| Crystal | Space group | Case | Functional | Remark | Result |
|---|---|---|---|---|---|
| hydroxylated monoclinic HfO2(-111), with 2.3 terminal OH, 2.3 bridging OH and 2.3 H2O per nm² | - | one impact of a neutral 50 eV Ar atom, incident along the normal, aimed at a point 0.1 Å from the highest Hf atom, on a line that passes 1.78 Å from O 1.0 Å below the top and 0.10 Å from Hf 2.1 Å below the top, slab at 0 K, depths below the host's highest atom, negative above it | r2SCAN molecular dynamics | the pseudopotentials make the closest collision's repulsion too high; one trajectory, not a mean | distance from the projectile to its nearest atom (at 0.8 fs) 3.51 Å; distance from the projectile to its nearest atom (at 5 fs) 3.01 Å; distance from the projectile to its nearest atom (at 9.2 fs) 2.58 Å; distance from the projectile to its nearest atom (at 13.4 fs) 2.24 Å; distance from the projectile to its nearest atom (at 17.6 fs) 1.83 Å; distance from the projectile to its nearest atom (at 23.1 fs) 1.38 Å |
| Cu diffusion along the Σ9 (221)[1-10] symmetric tilt grain boundary in fcc Rh | - | - | DFT (PBEsol) | the same calculation in r2SCAN missed its lab check | energy of the substitutional Cu above the most stable state of Cu there 0.00 eV; energy of the pair of substitutional Cu and a vacancy on Rh sites above the most stable state of Cu there 1.41 eV; energy of the Cu interstitial or interstitialcy above the most stable state of Cu there 1.03 eV |
| conversion of adsorbed O₃ to adsorbed O₂ plus adsorbed oxygen on Ir(111) covered beforehand by 1.9 hfac per nm² | - | 1.61 nm² cell, hfac: hexafluoroacetylacetonate | harmonic transition-state theory on RPBE//rev-vdW-DF2 | the layer rearranges into a higher form than its reference, and a lower one may exist; an adsorbed state may be short-lived; it may split as it lands; no saddle, as the path falls straight to the products | log10 of the forward rate constant in s⁻¹ (200 °C) 13.0; log10 of the forward rate constant in s⁻¹ (300 °C) 13.1; log10 of the forward rate constant in s⁻¹ (400 °C) 13.1 |
| gaseous SiF2I | - | name: difluoroiodosilyl radical | G0W0@ωB97X-D3(BJ)//ωB97X-D3(BJ) | not checked against measurements | binding energy of occupied level 7 (counted from the highest, with levels of like energy grouped) 16.3 eV; binding energy of occupied level 8 (counted from the highest, with levels of like energy grouped) 17.0 eV; binding energy of occupied level 9 (counted from the highest, with levels of like energy grouped) 17.2 eV; binding energy of occupied level 10 (counted from the highest, with levels of like energy grouped) 18.0 eV; binding energy of occupied level 11 (counted from the highest, with levels of like energy grouped) 19.6 eV; binding energy of occupied level 12 (counted from the highest, with levels of like energy grouped) 22.1 eV |
| HCO adsorbed on Ru(10-15) precovered with 1.2 chd per nm² | - | 1.69 nm² cell, chd: 1,3-cyclohexadiene | r2SCAN+rVV10//rev-vdW-DF2 | the same calculation in rev-vdW-DF2 missed its lab check on clean surfaces | formation energy (against CH4(g), H2O(g) and H2(g)) 0.90 eV |
| perovskite CaTiO₃ with 2 Gd substituting for Ca and 1 Ca vacancy per 8 formula units | - | stress-free Pm cell, most stable ordering found, pseudocubic frame with a ≤ b ≤ c, single-domain state at 0 K, strain held fixed | DFT (LDA) | the same calculation in r2SCAN+rVV10 missed its lab check; the perovskite cell's tilts and polarity may come from its cation order; the cell is polar, so this may be a frozen ferroelectric's response; r2SCAN+rVV10 overestimates undoped CaTiO3's permittivity | permittivity between fields of ±1 MV/cm (along a) 81.9; polarization induced by 1 MV/cm (along a) 7.16 μC/cm²; energy density stored at 1 MV/cm (along a) 3.51 J/cm³ |
| reconstructed a-Al₂O₃ surface with OH, where Cl has displaced OH at 5.4 per square nanometre | - | recoil ejection of AlCl from the surface, kick along the outward normal to the group fragment of 1 Al and 1 Cl as a whole with ligands that it shared with its neighbours, which has 3 Al-O and 1 Cl-Al bonds to the surface and whose Al lies 3.80 Å below the highest atom, 1.11 nm² cell at 0 K | r2SCAN molecular dynamics | not checked against measurements; a learned potential made the glass | outward kinetic energy left to the fragment of 1 Al and 1 Cl once it has escaped (estimated after a recoil of 28.84 eV) 7.74 eV; outward kinetic energy left to the fragment of 1 Al and 1 Cl once it has escaped (estimated after a recoil of 30.46 eV) 10.83 eV; outward kinetic energy left to the fragment of 1 Al and 1 Cl once it has escaped (estimated after a recoil of 33.99 eV) 15.87 eV; outward kinetic energy left to the fragment of 1 Al and 1 Cl once it has escaped (estimated after a recoil of 42.32 eV) 25.99 eV |
| OH-terminated α-cristobalite SiO₂(101) with 4.9 single Si-OH groups per nm² | - | band of the C-H stretch of CH bonded to two C and Ru (5 modes per cell) at the reacting site before the step O-Ru(C5H5)* + H2O + H2O → O-Ru(OH)* + CpH + H2O (earlier: RuCp2 binds at O-H and loses Cp as CpH), 1.6 nm² surface cell | DFT (PBEsol) | not checked against measurements; rough, from few k-points | infrared intensity (per cell, summed over both in-plane directions) 13 km/mol |
| Ni(dmap)2 adsorbed on Ni/Si-terminated NiSi(111) | - | dmap: 1-dimethylamino-2-propoxide | detailed balance with unit sticking on rev-vdW-DF2 | this method missed its lab check on binding energies; some starts fell apart, so it may be short-lived | log10 of the desorption rate constant in s⁻¹ (200 °C) -32.1; log10 of the desorption rate constant in s⁻¹ (300 °C) -23.5; log10 of the desorption rate constant in s⁻¹ (400 °C) -17.5 |
| rutile titania | P4₂/mnm | substitutional W on the Ti site, charge 0, spin 1, about Cs symmetry, nucleus: Ti with 6 O at 1.99 to 2.06 Å, with the most spin | hybrid DFT (HSE06) | - | net spin on the atom (in its Voronoi cell) 0.750 electrons; net s spin on the atom (in its PAW sphere) 0.006 electrons; net p spin on the atom (in its PAW sphere) 0.006 electrons; net d spin on the atom (in its PAW sphere) 0.729 electrons |
| H-covered 3C-SiC(001)(2×1) | - | reaction SiH3(g) + H* → SiH4(g) (abstraction by a radical) at a surface Si atom, 1.52 nm² supercell | HSE06-D3(BJ)//r2SCAN+rVV10 | r2SCAN+rVV10 missed its lab check on barriers; a barrierless path may exist | activation barrier (from the adsorbed state) 0.24 eV; transition-state energy (relative to the separated reactants) -0.16 eV; reverse barrier (from the adsorbed products) 0.25 eV; overall barrier (largest rise from any state to a later one, desorption included) 0.24 eV |
| t-phase ZrO₂ (P42/nmc) with 6.25% Er (cation-site basis) and 1.56% compensating O vacancies (O-site basis) | - | epitaxially strained to the (111) plane of the polar phase at 0% biaxial strain, in its own lowest-energy orientation, single Zr₃₀Er₂O₆₃ SQS | r2SCAN+rVV10 | this method missed its lab check | energy relative to the polar Pca21 film 0.0 meV per formula unit |